crystal, symmetry, system, method, remark, result, experimental value
AlHf2Si2, Immm, "(1 0 0) surface, 5.7 Å thick", DFT-HSE06, -, work function Φ 4.37 eV, -
Mg3MnO4, I4/mmm, -, BEEF-vdW, not the ground state, net magnetic moment μ 0.62 Bohr magnetons per atom, -
InRh2Ta2, -, "(001) slab, ≈8-Å-thick layer with the outermost Ta substituted by Nb, indices in the ordered crystal's lattice basis", rVV10, -, mean density of states in a window of roughly ±0.2 eV centred on EF 1.350 states/eV per atom, -
Al4MgY, P-3m1, "Au_Mg center, substitution level 1/6", TM, -, substitution energy 0.14 eV, -
Hf2RhTi3, R-3m, "neutral Hf_Rh center, 24-atom simulation cell, with respect to the elemental phases", DFT-HSE06, doubtful: it includes the strain energy of another functional's geometry, energy of formation 4.17 eV, -
SSeTeZn3, Imm2, "(1 0 0) surface, 6.0 Å thick", DFT-HSE06, -, calculated Eg (direct) 2.417 eV, -
CuPt7, Fm-3m, "Au_Pt center (next to 12 Pt), substitution level 1/28", DFT-HSE06, -, substitution energy 0.50 eV, -
La3FeAl3Si2, P31m, "As substituting for Si, 1 in 6", DFT-HSE06, -, mean density of states in a window of roughly ±0.4 eV centred on EF 0.319 states/eV per atom, -
FePO4, C2, "As substituting for P, 1 in 4", DFT-HSE06, -, calculated widest gap in the density of states around EF 4.369 eV; calculated HOMO-LUMO energy gap ΔEHL 4.369 eV; net spin magnetisation per cell 0.000 Bohr magnetons; largest single-site spin moment (m_max) 4.190 Bohr magnetons, -
Pb2Se2SnTe, P-3m1, "Bi_Te center, substitution level 1/4", DFT-PBEsol, doubtful, substitution energy 1.32 eV, -
cuprite (Cu2O), -, -, DFT-HSE06, -, calculated widest gap in the density of states around EF 2.048 eV; calculated HOMO-LUMO energy gap ΔEHL 2.048 eV, band gap = 2.2 eV (cuprite)
YCu2Si2, I4/mmm, -, DFT-PBEsol, -, mean density of states in a window of roughly ±0.2 eV centred on EF 0.235 states/eV per atom, -